First-principles data

According to DFT-r2SCAN, Ni substituting for Al at the Σ5 (310)[001] symmetric tilt grain boundary in θ-CuAl2 (1.1 solute atoms per nm²) (remark: may include another fault beside the boundary) has a shortest Ni-Al distance of 2.34 Å, a shortest Ni-Cu distance of 2.54 Å, a Bader charge of the Ni solute of -2.40 e and an expansion normal to the boundary, relative to the clean one of -0.09 Å.